First-principles data

surface reaction CH3OH(ads) → CH3(ads) + OH(ads) on CH2CHCHCH2-covered Mo(110) (1.8 CH2CHCHCH2 per nm²), cell cross-section 1.12 nm^2 by harmonic transition-state theory on RPBE//rev-vdW-DF2 (remark: the layer has a lower arrangement that the search missed; any barrier to entering the layer is left out) -> log10 of the reactive sticking coefficient at 300 °C, neglecting site blocking by the layer -10.4
Ru(acac)2(CO)2* → Ru(CH3C(O)CHC(CH2)O)(acac)(CO)2* + H* step on Ru(0001) with 5.7 NH per 100 Å² preadsorbed, 1.59 nm² cell, acac: acetylacetonate by harmonic transition-state theory on RPBE//rev-vdW-DF2 (remark: any barrier to entering the layer is left out; may be too fast, as any rise to the separated fragments isn't counted) -> log10 of the reactive sticking coefficient at 300 °C, neglecting site blocking by the layer -20.0